Q: What does r2SCAN give for HfZrIn$_{6}$ (I4mm, tetragonal) (1/1 superlattice)?
A: The ΔH$_{f}$ is -0.24 eV atom⁻¹.